Calculated properties

* Ti$_3$Ag$_3$S$_8$ (R$\bar{3}$m), Ti$_{\mathrm{Ag}}^{0}$ center (4-fold site), 28-atom cell: r2SCAN DOS near E$_F$ (about ±0.4 eV) 0.446 states/eV per atom